DFT results

Y-doped antipolar orthorhombic Pbca HfO2 with 12.5% Y on the cation sites and 3.12% charge-compensating O vacancies on the O sites, clamped to the polar phase's (111) plane at +2% biaxial strain, in its own lowest orientation, one quasi-random Hf28Y4O62 cell | DFT (LDA) (remark: not checked against measurements) | minimum pseudocubic lattice parameter 5.045 angstrom | intermediate pseudocubic lattice parameter 5.101 angstrom | longest edge of the pseudocubic cell 5.207 angstrom
tetragonal (P42/nmc) ZrO2 with Al on 12.5% of the cation sites and compensating vacancies on 3.12% of the O sites, clamped to the polar phase's (001) plane at -2% biaxial strain, in its own lowest orientation, one quasi-random Zr28Al4O62 cell | r2SCAN+rVV10 (remark: not checked against measurements; the tetragonal cell is distorted, and is tetragonal only on average) | minimum pseudocubic lattice parameter 4.926 angstrom | intermediate pseudocubic lattice parameter 5.138 angstrom | longest edge of the pseudocubic cell 5.186 angstrom